| Compound | Method | Remark | log10 of the backward rate constant in site⁻¹ s⁻¹ at 300 °C and unit coverages |
|---|---|---|---|
| the reaction Al(CH3)3F* → Al(CH3)2F* + CH3* on Mo(321) | harmonic transition-state theory on r2SCAN+rVV10//rev-vdW-DF2 | the same calculation in rev-vdW-DF2 missed its lab check on barriers | 0.1 |